Simulation summary

fluorinated (10-10)-oriented wurtzite ZnO, fluorine areal density 11.9×10¹⁴ cm⁻², ligand transfer F* + CH3COCl → Cl* + CH3COF, which hands Cl to a top Zn atom (originally bonded to 4 F and 1 O), cell area 1.34 nm²
functional: r2SCAN+rVV10
remark: this method missed its lab check on barriers; a higher saddle may lie on the way; other bonds change too; the barrier may be largely the molecule's release from another site; the surface is metastable, as it has a lower form
activation barrier relative to the adsorbed state: 0.22 eV

Br-Ge(100) surface (2×1, 1 Br on each dimer atom), etch step (*Ge)2(*GeBr)GeBr + H2O(g) → (*Ge)2(*GeBr)Ge(OH) + HBr(g) (H2O replacing Br), in-plane cell area of 1.28 nm²
functional: HSE06-D3(BJ)//r2SCAN+rVV10 with a CCSD(T) cluster correction
remark: r2SCAN+rVV10 missed its lab check on barriers
activation barrier relative to the adsorbed reactants: 1.31 eV
E(TS) − E(separated reactants): 0.89 eV
reverse activation barrier with respect to the adsorbed final state: 0.39 eV
ΔE_overall (maximum of later-state minus earlier-state energy, incl. desorption): 1.31 eV

α-cristobalite SiO2(101) with 4.9 single silanols per nm², reaction O-SnCl* + Sb(SiMe3)3 → O-Sn(Sb(SiMe3)2)* + SiMe3Cl (ligand swap with a co-reactant; following O-H* + SnCl2 → O-SnCl* + HCl; the grafted Sn is bonded to one O and one OH of the surface), 1.63 nm² cell
functional: HSE06-D3(BJ)//r2SCAN+rVV10
remark: not checked against measurements
activation barrier relative to the adsorbed state: 1.37 eV
apparent activation energy (TS relative to the separated reactants): -0.01 eV
Eb,rev referenced to the adsorbed products: 0.78 eV

otherwise H-covered diamond(001)-2×1, reaction SiH3* → SiH2* + H* (decomposition of an adsorbed fragment; the group's H moves to a surface C atom that is bonded to its site) at the two atoms of one dimer (C-SiH3 and bare C), 1.01 nm² cell
functional: HSE06-D3(BJ)//r2SCAN+rVV10
remark: r2SCAN+rVV10 missed its lab check on barriers
forward reaction barrier, Ea,fwd: 0.97 eV
reverse barrier: 1.63 eV

Si(111), with one OH on each top Si atom, etch step (*Si)3Si(OH) + HF(g) → (*Si)2SiF(OH) + *SiH (HF breaking the Si-Si back bond), 1.15 nm² cell
functional: HSE06-D3(BJ)//r2SCAN+rVV10
remark: r2SCAN+rVV10 missed its lab check on barriers
activation barrier relative to the adsorbed reactants: 1.99 eV
E(TS) − E(separated reactants): 1.25 eV
reverse barrier: 1.83 eV

β-Si3N4(0001) with NH2 and NH coverages of 6.0 and 6.0 nm⁻², etch step (*N)SiF3 + FNO(g) → *N(NO) + SiF4(g) (FNO breaking the last Si-N back bond; once the site has reacted with 2 HF), in-plane cell area of 1.50 nm²
functional: r2SCAN+rVV10
remark: this method missed its lab check on barriers; a lower path may exist
activation barrier relative to the adsorbed reactants: 0.45 eV
E(TS) − E(separated reactants): -0.15 eV
reverse barrier from an intermediate: 1.54 eV

NH2/H-terminated AlN(10-10) (one NH2 per surface Al, one H per surface N), reaction N-H* + ZrCl4 → N-ZrCl3* + HCl (first ligand exchange), simulation cell of area 0.93 nm²
functional: r2SCAN+rVV10
remark: this method missed its lab check on barriers; other bonds change too
forward barrier relative to an intermediate: 0.54 eV
ΔE‡ relative to separated reactants: -1.58 eV
reverse activation barrier Ea,r with respect to the adsorbed products: 0.63 eV
effective activation barrier E_eff (maximum height of any state above any preceding state, desorption included): 1.70 eV

Ga2O3(010) (β phase, bare surface), ligand transfer O* + TiF4 → O-TiF3* + F*, which hands F to a top Ga atom (originally bonded to 3 O), cell area 1.37 nm²
functional: rev-vdW-DF2//r2SCAN+rVV10
remark: not checked against measurements; a higher saddle may lie on the way; the saddle may be that of another motion; the surface is metastable, as it has a lower form
activation barrier relative to the adsorbed state: 0.03 eV
energy of the transition state relative to the isolated reactants: -2.44 eV
reverse barrier: 0.09 eV

clean Si(001)-2x1 with its in-plane lattice constant changed by +3.0%, reaction C (second layer) + Si (top layer) → C (top layer) + Si (second layer) (direct exchange between the top two layers; the two bonded atoms swap places directly, with no adatom or vacancy to help), surface supercell of 2.51 nm²
functional: r2SCAN+rVV10
remark: not checked against measurements; a bare dimer is flat rather than buckled in some state; a structure isn't fully relaxed; its electronic state is in doubt; on this stretched face a flat dimer may be lower; the path was followed in a higher electronic state; the reference surface relaxed to a lower form; the surface rearranged as it relaxed
forward reaction barrier, Ea,fwd: 1.32 eV

InF3(01-12), ligand transfer F* + AlCl(CH3)2 → Cl* + AlF(CH3)2, which hands Cl to a top In atom (originally bonded to 6 F; already with 1 Cl in place of as many F), cell area 1.17 nm²
functional: ωB97M-V//r2SCAN+rVV10
remark: r2SCAN+rVV10 missed its lab check on barriers; a barrierless path may exist; a higher saddle may lie on the way; a lower path may exist; other bonds change too; the barrier may be largely the molecule's release from another site
activation barrier relative to the adsorbed state: 1.16 eV
energy of the transition state relative to the isolated reactants: -0.95 eV
reverse barrier height referenced to the adsorbed products: 1.50 eV

RuAl(110) bearing 4.0 Cl per nm² on the terrace, etch step *RuCl3 + *Cl → RuCl4(g) (the Ru is an adatom, and takes Cl from the terrace), cell area 1.00 nm²
functional: RPBE//r2SCAN+rVV10
remark: not checked against measurements; its electronic state is in doubt; r2SCAN+rVV10's magnetism here may be an artefact
ΔE‡: 0.05 eV
reverse barrier height referenced to the adsorbed products: 0.48 eV

BPSG with an atomic ratio B:P:Si = 3:2:14 (modeled as Si28B6P4O75), reaction Si-O + H2S → Si-SH + H-O of one molecule with one Si-O bond, for the bond that gave the lowest TS in the search
functional: r2SCAN on r2SCAN+rVV10 geometries
remark: barely checked against measurements; the glass is a bond-switching model; probably about 0.2 eV too low, to judge by coupled cluster on molecules
transition-state energy above the molecule's lowest state beside the bond: 1.23 eV

amorphous MgSiO3, reaction Mg-O + H2 → Mg-H + H-O of one molecule with one Mg-O bond, at the bond with the lowest transition state found
functional: r2SCAN on r2SCAN+rVV10 geometries
remark: barely checked against measurements; a learned potential made the glass; probably about 0.2 eV too low, to judge by coupled cluster on molecules; the search is unsure in glasses with a metal; a higher saddle may lie on the way
transition-state energy above the molecule's lowest state beside the bond: 0.85 eV

fluorinated In2O3(111) surface of the bixbyite phase at a F coverage of 3.4 nm⁻², ligand transfer F* + AlCl(CH3)2 → Cl* + AlF(CH3)2, which hands Cl to a top In atom (originally bonded to 3 O and 3 F), cell area 1.78 nm²
functional: ωB97M-V//r2SCAN+rVV10
remark: r2SCAN+rVV10 missed its lab check on barriers; a higher saddle may lie on the way; a lower path may exist; the reagent may bind far more strongly at the surface's O; the saddle may be that of another motion
activation barrier relative to the adsorbed state: 1.30 eV

fluorinated α-Al2O3(0001), with 10.2 F per nm², ligand transfer F* + AlCl(CH3)2 → CH3* + AlFCl(CH3), which hands CH3 to a top Al atom (originally bonded to 2 O and 2 F; already with 2 CH3 in place of as many F), 1.37 nm² cell
functional: ωB97M-V//r2SCAN+rVV10
remark: r2SCAN+rVV10 missed its lab check on barriers; a lower path may exist; the barrier may be largely the molecule's release from another site; the starting surface has a lower form
activation barrier relative to the adsorbed state: 2.68 eV
energy of the transition state relative to the isolated reactants: 1.12 eV
reverse barrier height referenced to the adsorbed products: 0.45 eV

adsorbate-free InN(10-10), reaction PH3(g) → PH2* + H* (dissociative adsorption; PH2 goes to the N atom and H to the In atom) at two bonded surface atoms (bare In and bare N), surface supercell of 1.61 nm²
functional: RPBE//r2SCAN+rVV10
remark: r2SCAN+rVV10 missed its lab check on barriers
activation barrier relative to the adsorbed state: 0.81 eV
apparent activation energy (TS relative to the separated reactants): 0.19 eV
reverse barrier: 1.60 eV